Simulation summary

Si_Zn with added H near the a-HfO2/a-InGaZn4O7 interface, distance from interface 1 into the amorphous InGaZn4O7: 2.3 Å | DFT-HSE06 (remark: one site in one model; shallow levels aren't counted) | equilibrium charge state over the entire bandgap of amorphous InGaZn4O7: 3 e
oxygen vacancy with incorporated hydrogen near the interface between amorphous Al2O3 and the amorphous InGaZn4O7 beneath it, distance from interface 1 into the amorphous InGaZn4O7: 1.0 Å | DFT-r2SCAN (remark: one site in one model; shallow levels aren't counted; the passivant doesn't stay bonded at the defect; includes a wider rearrangement of the stack; its depth differs with its charge) | equilibrium charge state over the entire bandgap of amorphous InGaZn4O7: 3 e